Simulation summary

- rutile-type TiO₂–ZrO₂ superlattice with (101) interfaces, 1 and 1 cation planes in turn, stress-free, space group Pc, the ideal rutile cell's axes, single domain at 0 K and fixed strain: r²SCAN+rVV10 with PBEsol's Born charges and ε∞ (remark: this method missed its lab check; the cell is polar, so this may be a frozen ferroelectric's response; undoped rutile TiO2 comes out much too soft) finite-field dielectric constant along the stacking direction between ±1 MV/cm 61.4, polarization induced by 1 MV/cm (normal to the layers, in the stiffer sense) 5.32 μC/cm², energy density stored at 1 MV/cm (normal to the layers, in the stiffer sense) 2.63 J/cm³, polarization induced by 1 MV/cm (normal to the layers, in the softer sense) 5.37 μC/cm², energy density stored at 1 MV/cm (normal to the layers, in the softer sense) 2.67 J/cm³
- perovskite cell of 4 SrTiO₃ units with 1 of its strontium atoms replaced by barium, (001) film clamped to the lattice of SrRuO3, space group Pm, pseudocubic axes a ≤ b, single domain at 0 K and fixed strain: LDA (remark: the same calculation in r2SCAN+rVV10 missed its lab check; for one orientation of the dopants; seems to include a switch that may be irreversible; the cell is polar, so this may be a frozen ferroelectric's response; its symmetry isn't settled; omits the quantum motion that keeps real SrTiO3 non-polar) effective dielectric constant perpendicular to the film plane over a ±1 MV/cm field range 269, polarisation response to a 1 MV/cm field normal to the film, in the less polarisable sense 8.33 μC/cm2, capacitive energy density at 1 MV/cm (E ⊥ film plane, stiffer bias direction) 3.60 J/cm³
- perovskite modification of CaTiO₃, (001) film clamped to the lattice of SrRuO3, space group Pmn21, pseudocubic axes a ≤ b, single domain at 0 K and fixed strain: LDA (remark: the same calculation in r2SCAN+rVV10 missed its lab check; the cell is polar, so this may be a frozen ferroelectric's response; r2SCAN+rVV10 overestimates undoped CaTiO3's permittivity) effective dielectric constant perpendicular to the film plane over a ±1 MV/cm field range 59.9, induced out-of-plane polarisation at a field of 1 MV/cm 5.21 μC/cm2, stored energy density at an out-of-plane field of 1 MV/cm 2.58 J/cm³
- 8-formula-unit perovskite CaTiO₃ cell containing 1 Ca in place of Ti and 1 vacant O site, lowest-energy configuration found, zero stress, space group P1, pseudocubic axes a ≤ b ≤ c, single-domain response at 0 K and constant strain: PBEsol (remark: the same calculation in r2SCAN+rVV10 missed its lab check; the cell is polar, so this may be a frozen ferroelectric's response; r2SCAN+rVV10 overestimates undoped CaTiO3's permittivity) relative permittivity εr in the a direction from the D–E chord between ±1 MV/cm 135, field-induced polarization along a at 1 MV/cm (stiffer sense) 10.54 μC/cm2, stored energy density at 1 MV/cm along a (stiffer field polarity) 4.44 J/cm³, dielectric polarisation induced along a by a 1 MV cm⁻¹ field in the higher-permittivity sense 13.19 μC/cm2, ESD at 1 MV/cm along a (softer bias polarity) 5.79 J/cm³
- 8-formula-unit perovskite SrHfO₃ cell containing 2 Ta in place of Hf and 1 vacant Sr site, lowest-energy configuration found, zero stress, space group P1, pseudocubic axes a ≤ b ≤ c, single-domain response at 0 K and constant strain: PBEsol (remark: not checked against measurements; the cell is polar, so this may be a frozen ferroelectric's response) large-signal permittivity along b over ±1 MV/cm 38.7, polarization change ΔP along b under a field of 1 MV/cm applied in the stiffer sense 3.33 μC/cm2, energy-storage density W at E = 1 MV/cm (E ∥ b, stiffer polarity) 1.66 J/cm³, ΔPb from 0 to 1 MV/cm (E ∥ b, softer sense) 3.35 μC/cm2, ESD at 1 MV/cm along b (softer bias polarity) 1.68 J/cm³
- Ce-doped anatase TiO₂ (3 Ce replacing Ti per 8 f.u.), P1, one SQS relaxed to σij = 0, ideal anatase frame with a ≤ b, single domain, 0 K, constant strain: PBEsol (remark: the same calculation in r2SCAN+rVV10 missed its lab check; the anatase cell is probably only metastable; the anatase cell is partly reconstructed; functionals give different forms of the anatase cell; functionals disagree on how polar it is) large-signal εr (E ∥ c, ±1 MV/cm) 36.6, field-induced polarization at 1 MV/cm along c (stiffer field polarity) 3.13 μC/cm2, electrostatic energy density stored under a c-axis field of 1 MV/cm in the stiffer sense 1.56 J/cm³, change in c-axis polarization on applying 1 MV/cm along c with the softer polarity 3.19 μC/cm2, U_stored (E = 1 MV/cm, E ∥ c, softer polarity) 1.60 J/cm³
- a (001) superlattice of anatase TiO2 and SiO2, 3 and 1 cation planes in turn, stress-free, space group C2, the ideal anatase cell's axes a ≤ b, single domain at 0 K and fixed strain: PBEsol (remark: the same calculation in r2SCAN+rVV10 missed its lab check) finite-field dielectric constant along the stacking direction between ±1 MV/cm 15.0, polarization change ΔP⊥ under 1 MV/cm applied normal to the layers 1.24 μC/cm2, energy storage density (ESD) for a cross-plane field of 1 MV/cm 0.61 J/cm³
- rutile-type TiO₂–GeO₂ superlattice with (100) interfaces, 7 cation layers alternating with 1, unstressed P2/m phase, parent rutile axes, single-domain state at 0 K, strain held fixed: LDA (remark: the same calculation in r2SCAN+rVV10 missed its lab check; undoped rutile TiO2 comes out much too soft) finite-field dielectric constant along the stacking direction between ±1 MV/cm 74.6, polarization change ΔP⊥ under 1 MV/cm applied normal to the layers 6.51 μC/cm2, energy storage density (ESD) for a cross-plane field of 1 MV/cm 3.25 J/cm³
- perovskite SrTiO3 with 5 Ca for Sr in 8 formula units, one quasi-random cell, stress-free, space group Pm, pseudocubic axes a ≤ b ≤ c, single domain at 0 K and fixed strain: PBEsol (remark: the same calculation in r2SCAN+rVV10 missed its lab check; the perovskite cell's tilts and polarity may come from its cation order; the cell is polar, so this may be a frozen ferroelectric's response; omits the quantum motion that keeps real SrTiO3 non-polar) relative permittivity εr in the a direction from the D–E chord between ±1 MV/cm 201, ΔPa at E = 1 MV/cm 17.71 μC/cm2, energy storage density (ESD) for a field of 1 MV/cm parallel to a 6.40 J/cm³
- oxygen-deficient Al-doped rutile TiO₂ (2 Ti-site Al and 1 O vacancy in 8 f.u.), most stable of the arrangements considered, (101) epilayer, +1% equibiaxial strain, symmetry P1, directions of the ideal rutile lattice, one domain at 0 K, strain held constant: LDA (remark: the same calculation in r2SCAN+rVV10 missed its lab check; undoped rutile TiO2 comes out much too soft) effective dielectric constant perpendicular to the film plane over a ±1 MV/cm field range 59.3, polarisation response to a 1 MV/cm field normal to the film, in the less polarisable sense 5.09 μC/cm2, capacitive energy density at 1 MV/cm (E ⊥ film plane, stiffer bias direction) 2.50 J/cm³
- (La, Al) co-substituted perovskite SrTiO₃ (1 La on Sr sites and 1 Al on Ti sites per 4 formula units), most stable arrangement found, (001)-oriented film, -3% in-plane biaxial strain, P2 symmetry, pseudocubic a ≤ b, monodomain, clamped-cell response at 0 K: r²SCAN+rVV10 with PBEsol's Born charges and ε∞ (remark: this method missed its lab check; for one orientation of the dopants; omits the quantum motion that keeps real SrTiO3 non-polar) effective dielectric constant perpendicular to the film plane over a ±1 MV/cm field range 102, polarisation response to a 1 MV/cm field normal to the film, in the less polarisable sense 8.72 μC/cm2, capacitive energy density at 1 MV/cm (E ⊥ film plane, stiffer bias direction) 4.00 J/cm³
- (111)-oriented SrTiO₃/BaTiO₃ perovskite superlattice, 1/3 cation-plane sequence, zero-stress R3m monodomain, pseudocubic convention a ≤ b ≤ c, fixed-strain response at 0 K: r²SCAN+rVV10 with PBEsol's Born charges and ε∞ (remark: this method missed its lab check; the cell is polar, so this may be a frozen ferroelectric's response; omits the quantum motion that keeps real SrTiO3 non-polar) finite-field dielectric constant along the stacking direction between ±1 MV/cm 40.4, polarization induced by 1 MV/cm (normal to the layers, in the stiffer sense) 3.20 μC/cm², energy density stored at 1 MV/cm (normal to the layers, in the stiffer sense) 1.56 J/cm³, polarization induced by 1 MV/cm (normal to the layers, in the softer sense) 3.77 μC/cm², energy density stored at 1 MV/cm (normal to the layers, in the softer sense) 1.93 J/cm³
- anatase TiO₂ supercell of 16 formula units with 2 Ga and 1 Mo substituting for Ti, lowest-energy configuration found, relaxed to zero stress, space group P4̄m2, parent anatase axes with a ≤ b, single domain at 0 K and constant strain: r²SCAN+rVV10 with PBEsol's Born charges and ε∞ (remark: this method missed its lab check) large-signal permittivity along b over ±1 MV/cm 47.3, change in polarization along b on applying 1 MV/cm 4.10 μC/cm2, energy stored per unit volume in a 1 MV/cm field parallel to b 2.05 J/cm³
- perovskite cell of 4 SrTiO₃ units with 1 of its titanium atoms replaced by zirconium, stress-free, space group P1, pseudocubic axes a ≤ b ≤ c, single domain at 0 K and fixed strain: PBEsol (remark: the same calculation in r2SCAN+rVV10 missed its lab check; seems to include a switch that may be irreversible; the cell is polar, so this may be a frozen ferroelectric's response; omits the quantum motion that keeps real SrTiO3 non-polar) large-signal permittivity along b over ±1 MV/cm 193, polarization change ΔP along b under a field of 1 MV/cm applied in the stiffer sense 6.85 μC/cm2, energy-storage density W at E = 1 MV/cm (E ∥ b, stiffer polarity) 3.12 J/cm³, ΔPb from 0 to 1 MV/cm (E ∥ b, softer sense) 27.20 μC/cm2, ESD at 1 MV/cm along b (softer bias polarity) 4.78 J/cm³
- Ruddlesden-Popper Sr₄Ti₃O₁₀ with 1 Al_Ti + 1 Nb_Ti in a supercell of 2 formula units, lowest arrangement found, stress-free, space group Cmmm, the ideal Ruddlesden-Popper cell's axes a ≤ b, single domain at 0 K and fixed strain: PBEsol (remark: the same calculation in r2SCAN+rVV10 missed its lab check; its symmetry isn't settled) large-signal permittivity along b over ±1 MV/cm 88.5, change in polarization along b on applying 1 MV/cm 7.75 μC/cm2, energy stored per unit volume in a 1 MV/cm field parallel to b 3.65 J/cm³
- perovskite cell of 4 SrTiO₃ units with 1 of its strontium atoms replaced by barium, stress-free, space group Pm, pseudocubic axes a ≤ b ≤ c, single domain at 0 K and fixed strain: PBEsol (remark: the same calculation in r2SCAN+rVV10 missed its lab check; a lower form of the perovskite cell exists; seems to include a switch that may be irreversible; the cell is polar, so this may be a frozen ferroelectric's response; omits the quantum motion that keeps real SrTiO3 non-polar) relative permittivity εr in the a direction from the D–E chord between ±1 MV/cm 251, field-induced polarization along a at 1 MV/cm (stiffer sense) 11.89 μC/cm2, stored energy density at 1 MV/cm along a (stiffer field polarity) 4.58 J/cm³, dielectric polarisation induced along a by a 1 MV cm⁻¹ field in the higher-permittivity sense 32.46 μC/cm2, ESD at 1 MV/cm along a (softer bias polarity) 4.20 J/cm³